DFT results

Within HSE06, a silicon dangling bond back-bonded to three carbon atoms near the interface of SiO2 with the (11-20) face of 4H-SiC (depth 0.8 Å in 4H-SiC, interface 1) (remark: one site in one model; this method failed its lab check) is found to have a transition level above valence band of amorphous SiO2 (0/-1) of 5.23 eV and a transition level below conduction band of amorphous SiO2 (0/-1) of 2.25 eV. Within HSE06, a Si dangling bond (backed by three Si, a centre of the Pb family) near the interface of SiO2 on a Si(110) substrate (model #2) (located in Si, interface 2 at a distance of 2.2 Å) (remark: one site in one model; this method failed its lab check) is found to have a transition level above valence band of amorphous SiO2 (0/-1) of 4.54 eV and a transition level below conduction band of amorphous SiO2 (0/-1) of 2.93 eV.